{"compound": "rhombohedral TeSe2", "space_group": "R-3m, No. 166", "method": "r²SCAN and r²SCAN+rVV10", "highest polar longitudinal frequency [cm-1]": 226}
{"compound": "cubic Cs3Sb", "space_group": "Fm-3m", "method": "r²SCAN and r²SCAN+rVV10", "highest polar longitudinal frequency [cm-1]": 94}
{"compound": "TlSbP2Se6", "space_group": "P21", "method": "r²SCAN and r²SCAN+rVV10", "highest polar longitudinal frequency [cm-1]": 514}
{"compound": "trigonal CdZnSeS", "space_group": "P3m1, No. 156", "method": "r2SCAN", "highest polar longitudinal frequency [cm-1]": 330}
{"compound": "orthorhombic LiCaSb", "space_group": "Pnma, No. 62", "method": "r2SCAN", "highest polar longitudinal frequency [cm-1]": 361}
{"compound": "cubic SrY2O4", "space_group": "Fd-3m, No. 227", "method": "r2SCAN", "highest polar longitudinal frequency [cm-1]": 569}
{"compound": "monoclinic Ca2V3O8", "space_group": "C2/m, No. 12", "method": "r²SCAN+U and HSE06", "highest polar longitudinal frequency [cm-1]": 849}
{"compound": "triclinic SrSe2O5", "space_group": "P-1, No. 2", "method": "r2SCAN", "highest polar longitudinal frequency [cm-1]": 908}
{"compound": "triclinic CrTa2F12", "space_group": "P-1, No. 2", "method": "r²SCAN+U+rVV10 and HSE06", "highest polar longitudinal frequency [cm-1]": 742}
{"compound": "niocalite Ca7NbSi4O17F", "method": "r2SCAN", "highest polar longitudinal frequency [cm-1]": 1075}
{"compound": "monoclinic Sr2BN2I", "space_group": "P2_1/m, No. 11", "method": "r2SCAN", "highest polar longitudinal frequency [cm-1]": 1773}
{"compound": "SrCoOSe", "space_group": "P63mc", "method": "r²SCAN and HSE06", "highest polar longitudinal frequency [cm-1]": 648}
{"compound": "tetragonal KCuC2", "space_group": "P4_2/mmc, No. 131", "method": "r2SCAN", "highest polar longitudinal frequency [cm-1]": 684}
{"compound": "tetragonal Nb2Co2InSb", "space_group": "I-42d, No. 122", "method": "r2SCAN", "highest polar longitudinal frequency [cm-1]": 313}
{"compound": "monoclinic SO3", "space_group": "P2_1/c, No. 14", "method": "r²SCAN and r²SCAN+rVV10", "highest polar longitudinal frequency [cm-1]": 1532}
{"compound": "monoclinic Sr3Co2TaO9", "space_group": "C2, No. 5", "method": "r²SCAN+U and HSE06", "highest polar longitudinal frequency [cm-1]": 850}